GeSn<sub>5</sub>N<sub>8</sub> (space group Pm) / DFT-PBE / density: 5.691 g/cm³ / mean distance to the nearest neighbour: 1.998 Å / lattice constant a: 8.698 Å / lattice constant b: 3.408 Å / lattice constant c: 8.799 Å / β of the conventional cell: 119.5 °
NiAgPt<sub>2</sub> (space group P4/mmm) / DFT-PBE / density: 15.41 g/cm³ / mean distance to the nearest neighbour: 2.758 Å / lattice constant a: 3.900 Å / lattice constant c: 3.944 Å / mean distance from the Pt site to its 12 nearest neighbours: 2.768 Å
Li<sub>2</sub>BiNbO<sub>6</sub> (space group R3) / DFT-PBEsol / density: 6.193 g/cm³ / mean distance to the nearest neighbour: 1.967 Å / lattice constant a: 5.223 Å / lattice constant c: 14.02 Å / mean distance from the Bi site to its 6 nearest neighbours: 2.119 Å
YSc<sub>2</sub>In<sub>2</sub>N<sub>5</sub> (space group Cmmm) / DFT-r2SCAN / density: 6.272 g/cm³ / mean distance to the nearest neighbour: 2.286 Å / lattice constant a: 4.672 Å / lattice constant b: 23.24 Å / lattice constant c: 4.666 Å